SCAN predicts that HfTa₂Si₆ (C222) has a calculated bandgap of 0.00 eV.
DFT (LDA) predicts that ordered Sn₀.₅Si₀.₅HfO₄ (Pm) has a calculated lowest direct bandgap of 2.745 eV.
GW (G0W0 from PBE) gives GeSi₅ (Imm2) (+1% uniaxial strain along [001]) a calculated lowest direct bandgap of 1.590 eV.
SevenNet-l3i5 (machine-learned potential) predicts that Zr3Mo2CrN6 (P3m1) (remark: not the ground state) has an average volume per atom of 11.1 A^3/atom.
Experimentally, unstrained SiC (α, hexagonal, P63mc) has a hole mass of 1 m_e. GFN1-xTB (tight binding) predicts that 8H-SiC (P6₃mc) (+3% biaxial strain in the (10-10) plane, other dimensions held) has a hole eff. mass (directional harmonic avg.) of 0.912 m₀, a strain energy of 30.20 meV/atom and a half-trace of the in-plane stress tensor (compression negative) of 13.43 GPa.
DFT-PBEsol predicts that Mg4SnSiO8 (P3m1) (remark: without LO-TO splitting) has a highest Γ-point phonon frequency of 892 1/cm.
DFT-PBE predicts that Cr₂CoGa (Fm3̄m) (at 6 GPa) (remark: doubtful) has a DOS within ~0.2 eV of E_F of 1.061 states/eV per atom and a degree of spin polarisation around E_F of 65.59 %.
SCAN gives Ru₂Co₂PtSi₁₀ (R3m) (remark: doubtful: it includes the strain energy of another functional's geometry) an enthalpy of formation of -0.40 eV/atom.